Simulation summary

PET-OMAD-S (machine-learned potential) run on SrHfO3 in Amm2 finished: relative total energy (P4mm phase taken as zero) = -0.19 meV per atom
rigid-ion Morse (force field) run on MgZn4O5 in C2/m, +2.25% uniaxial strain along [001] finished: atomic volume = 9.3 A^3/atom
WC run on ordered Cd₀.₂₅Zn₀.₇₅Te in #8, biaxially strained by -1.5% in the (001) plane finished: hole effective mass m_h* harmonically averaged over directions = 0.186 m_0, energy relative to the unstrained structure = 2.812 meV per atom, ⟨σ_∥⟩ (tension positive) = -1.021 GPa
DFT-LDA run on PbMgSSe in P-6m2, on the lattice of PbCdSSe finished: calculated lowest direct bandgap = 1.376 eV
PET-OMat-S (machine-learned potential) run on defect chalcopyrite mercury gallium selenide finished: minimum optical phonon frequency ω_min at the Γ point (imaginary modes negative) = 47.63 cm-1
DFT (PBEsol) run on AgZn₂GaO₄ in #10, uniaxial strain ε = +1.2% along [001] finished: atomic volume = 11.3 A^3/atom
rev-vdW-DF2 run on CsRbNaScF₆ in #129 finished: Debye temperature from elastic constants = 327.0 K
DFT (PBEsol) run on Ti3VSi4 in Pm, at 15 GPa finished: maximum distance from Ti to its first-shell neighbors = 2.657 Å, relative volume variation = -7.599 %
DFT (PBEsol) run on Hf2Hg in I4/mmm finished: resistivity–mean free path product in the basal plane = 11.47 10⁻¹⁶ Ω m², ρλ product along [001] = 14.97 10⁻¹⁶ Ω m²
TPSS run on RbSnBr₃ (rubidium tin bromide) in #221 finished: atomic volume = 40.3 A^3/atom
SevenNet-l3i5 (machine-learned potential) run on FeIrMn2 in Fm-3m, +1% uniaxial strain along [001] finished: energy relative to the unstrained structure = 0.674 meV per atom, uniaxial stress σ (positive in tension) = 1.690 GPa
MACE-MPA-0 (machine-learned potential) run on ordered PbZr₀.₅Ti₀.₅O₃ in #160 finished: atomic volume = 14.1 A^3/atom
PET-MAD-S 1.6 (machine-learned potential) run on TlBi in #166 finished: E − E(CsCl-type) = -67.77 meV per atom
DFT (PBE) run on Ga₂BC₂ in #139 finished: E_form = 0.68 eV per atom
r2SCAN meta-GGA run on W3Mo5N8 in C2/m, -1% uniaxial strain along [001] finished: calculated VBM–CBM gap = 0.00 eV
DFT (PBE) run on SrNbO₃ in #62 finished: maximum distance from Sr to its first-shell neighbors = 3.113 Å